Calculated properties

* IrCo5 [P-62m], Fe substituting for Co (next to 9 Co and 3 Ir), 1 in 30: r²SCAN DOS near E<sub>F</sub> (about ±0.4 eV) 0.825 states/eV per atom, spin polarization near the Fermi level -63.43 %, net spin magnetization integrated over the cell 59.87 Bohr magnetons, maximum spin magnetic moment on a single atom 2.990 Bohr magnetons
* Ti5Te4 [I4/m], Ce substituting for Ti (12-fold site), 1 in 15: r²SCAN DOS near E<sub>F</sub> (about ±0.4 eV) 0.832 states/eV per atom
* cubic Ti<sub>2</sub>NbIn [Fm-3m], point defect Pb<sub>In</sub>, 1/8 substitution: WC DOS near E<sub>F</sub> (about ±0.4 eV) 0.970 states/eV per atom
* Hf4CoZn [P4/mmm]: PBEsol DOS near E<sub>F</sub> (about ±0.4 eV) 0.733 states/eV per atom, spin polarization near the Fermi level -5.79 %, Voigt–Reuss–Hill shear modulus 57.60 GPa, modulus of elasticity (Hill average) 150.7 GPa, elastic constant C<sub>11</sub> 220.3 GPa, elastic constant C<sub>12</sub> 87.40 GPa
* cubic TiRhCu<sub>4</sub> [F-43m], point defect Ti<sub>Rh</sub><sup>0</sup>, 24-atom host supercell: PBEsol DOS near E<sub>F</sub> (about ±0.4 eV) 0.802 states/eV per atom
* cubic MoMnFeGa [F-43m], point defect Sn<sub>Ga</sub>, 1/8 substitution: PBEsol DOS near E<sub>F</sub> (about ±0.4 eV) 0.602 states/eV per atom
* Ti3Pd5 [P4/mmm], Hf substituting for Ti (next to 9 Pd and 5 Ti), 1 in 12: vdW-DF-cx DOS near E<sub>F</sub> (about ±0.4 eV) 0.763 states/eV per atom
* monoclinic SrCaMg<sub>2</sub>Hg<sub>4</sub>Al<sub>4</sub> [C2/m]: r²SCAN DOS near E<sub>F</sub> (about ±0.4 eV) 0.339 states/eV per atom, mixing enthalpy with respect to P-3m1 CaMgHg<sub>2</sub>Al<sub>2</sub> and P-3m1 SrMgHg<sub>2</sub>Al<sub>2</sub> 5.591 meV atom⁻¹
* NbW3Se4Te4 [P3m1]: HSE06 (remark: doubtful) DOS near E<sub>F</sub> (about ±0.4 eV) 0.200 states/eV per atom
* tetragonal ordered Mg<sub>0.2</sub>Zn<sub>0.8</sub>Sc [P4/mmm], point defect Ta<sub>Sc</sub> (site 3 of 3), 1/20 substitution: PBEsol DOS near E<sub>F</sub> (about ±0.4 eV) 0.891 states/eV per atom
* Ta3Ti3In2 [I4mm]: LDA DOS near E<sub>F</sub> (about ±0.4 eV) 1.039 states/eV per atom
* orthorhombic Ba<sub>3</sub>Cu<sub>2</sub>Fe<sub>2</sub>O<sub>5</sub>Se<sub>2</sub> [Fmmm], point defect Pb<sub>Cu</sub>, 1/4 substitution: r²SCAN (remark: not the ground state) DOS near E<sub>F</sub> (about ±0.4 eV) 0.174 states/eV per atom, spin polarization near the Fermi level -79.92 %, net spin magnetization integrated over the cell 18.93 Bohr magnetons, maximum spin magnetic moment on a single atom 3.788 Bohr magnetons
* trigonal Zr<sub>10</sub>Si<sub>7</sub> [P-31m], point defect Ga<sub>Si</sub> (6-fold site), 1/21 substitution: HSE06 DOS near E<sub>F</sub> (about ±0.4 eV) 0.468 states/eV per atom
* trigonal In<sub>5</sub>BN<sub>3</sub>P<sub>3</sub> [P3m1], point defect Mg<sub>In</sub> (site 4 of 5), doped with 20% magnesium: r²SCAN DOS near E<sub>F</sub> (about ±0.4 eV) 0.277 states/eV per atom
* monoclinic FeTa<sub>2</sub>S<sub>6</sub> [C2/m]: rVV10 DOS near E<sub>F</sub> (about ±0.4 eV) 0.360 states/eV per atom, spin polarization near the Fermi level -59.32 %, maximum spin magnetic moment on a single atom 2.146 Bohr magnetons
* A15 V<sub>3</sub>Ir: HISS DOS near E<sub>F</sub> (about ±0.4 eV) 0.355 states/eV per atom
* Ni4TeSSe6 [Cm]: MS0 DOS near E<sub>F</sub> (about ±0.4 eV) 0.430 states/eV per atom
* rhombohedral SrMo<sub>6</sub>S<sub>8</sub> [R-3]: r2SCAN+SOC DOS near E<sub>F</sub> (about ±0.4 eV) 0.495 states/eV per atom
* monoclinic TaSi<sub>7</sub>C<sub>8</sub> [Cm]: r2SCAN+SOC DOS near E<sub>F</sub> (about ±0.4 eV) 0.142 states/eV per atom
* monoclinic Pt<sub>4</sub>Pd<sub>3</sub>Al [C2/m]: optB86b-vdW DOS near E<sub>F</sub> (about ±0.4 eV) 0.960 states/eV per atom
* Ti6Ru7Al16 [Fm-3m], neutral Ru vacancy (site 2 of 2), 29-atom cell: LDA DOS near E<sub>F</sub> (about ±0.4 eV) 0.725 states/eV per atom
* monoclinic In<sub>4</sub>AlN<sub>2</sub>As<sub>3</sub> [Cm]: GAM DOS near E<sub>F</sub> (about ±0.4 eV) 0.124 states/eV per atom
* hexagonal TiFe<sub>6</sub>Sn<sub>6</sub> [P6/mmm]: r²SCAN (remark: not the ground state) DOS near E<sub>F</sub> (about ±0.4 eV) 0.445 states/eV per atom, spin polarization near the Fermi level -25.08 %, maximum spin magnetic moment on a single atom 2.659 Bohr magnetons
* VW3Pd2 [P4mm]: vdW-DF2 DOS near E<sub>F</sub> (about ±0.4 eV) 0.871 states/eV per atom
* Hf2TiPt9 [P4/mmm], neutral N interstitial, 24-atom cell: TM DOS near E<sub>F</sub> (about ±0.4 eV) 0.387 states/eV per atom
* orthorhombic HfMoGe [Pnma]: BEEF-vdW DOS near E<sub>F</sub> (about ±0.4 eV) 0.467 states/eV per atom
* trigonal NbW<sub>3</sub>S<sub>6</sub>Se<sub>2</sub> [P3m1], point defect V<sub>W</sub><sup>0</sup> (site 3 of 3), 48-atom host supercell: rVV10 DOS near E<sub>F</sub> (about ±0.4 eV) 0.378 states/eV per atom
* tetragonal Ba<sub>2</sub>Au<sub>7</sub>Bi [P-4m2], point defect Sb<sub>Bi</sub>, 1/4 substitution: r²SCAN DOS near E<sub>F</sub> (about ±0.4 eV) 0.306 states/eV per atom
* tetragonal LaRh<sub>2</sub>P<sub>2</sub> [P4/nmm], point defect V<sub>Rh</sub><sup>0</sup> (5-fold site), 40-atom host supercell: HSE06 DOS near E<sub>F</sub> (about ±0.4 eV) 0.388 states/eV per atom
* trigonal Y<sub>2</sub>RhGa<sub>6</sub> [P-3], point defect N<sub>i</sub><sup>0</sup>, 27-atom host supercell: HSE06 DOS near E<sub>F</sub> (about ±0.4 eV) 0.335 states/eV per atom
* tetragonal Pt<sub>5</sub>Pd<sub>2</sub>Zn [I4/mmm]: PBEsol DOS near E<sub>F</sub> (about ±0.4 eV) 0.963 states/eV per atom
* inverse Heusler Mn<sub>2</sub>CoGa, point defect Mo<sub>Mn</sub> (next to 4 Co and 4 Mn), 1/16 substitution: r²SCAN DOS near E<sub>F</sub> (about ±0.4 eV) 0.384 states/eV per atom, spin polarization near the Fermi level 18.73 %, net spin magnetization integrated over the cell 63 Bohr magnetons, maximum spin magnetic moment on a single atom 3.803 Bohr magnetons